Simulation summary

ilmenite-type ZnSnO3(0001) slab (space group R-3, no. 148), t_film = 14.3 Å | rigid-ion Morse (force field) | surface energy 0.87 J/m²
SrAlSi (space group P-6m2), (11-20) surface, 4.2 Å film | r2SCAN | surface energy 0.99 J/m²
δ-Al3Ni2 (space group P-3m1), (10-10) surface, 3.5 Å film | PBE | surface energy 2.11 J/m²
Si2C(010) slab (space group C2221, no. 20), t_film = 7.3 Å | PET-OMAD-S (machine-learned potential) (remark: doubtful: the cells may differ in a second way, such as a distortion that only some of them made, so their differences needn't come from the stated change) | surface energy 1.55 J/m²
CoCu2 (space group Fm-3m), (111) surface, 6.4 Å film | MEAM (force field) (remark: doubtful: the cells may differ in a second way, such as a distortion that only some of them made, so their differences needn't come from the stated change) | surface energy 0.71 J/m²
RuCo2(100) slab (space group C2/m, no. 12), t_film = 9.0 Å | r2SCAN (remark: doubtful: it includes the strain energy of another functional's geometry) | surface energy 2.63 J/m²
ordered HfSi0.5Sn0.5(010) slab (space group P21/m, no. 11), t_film = 7.8 Å | PBE (remark: doubtful: it includes the strain energy of another functional's geometry) | surface energy 1.38 J/m²
CoNiSi4(11-20) slab (space group R-3m, no. 166), t_film = 3.8 Å | PBEsol | surface energy 1.75 J/m²